DFT results

| compound | space group | system | functional | result |
|---|---|---|---|---|
| cubic Co1 Cu2 | Fm-3m | - | PBEsol | heat of formation 0.75 eV atom⁻¹ |
| trigonal magnesium germanium nitride | P3m1 | -1.5% [0001] uniaxial strain | r²SCAN | energy relative to the unstrained structure 2.405 meV per atom; tension-positive uniaxial stress -4.032 GPa |
| cubic Ag3 Bi1 | Pm-3m | - | PBEsol | atomic volume 19.7 Å³/atom |
| InGaN2 | P-4m2 | +1.8% shear strain between [110] and [001] | PBE | energy relative to the unstrained structure 1.396 meV per atom; shear stress 1.779 GPa |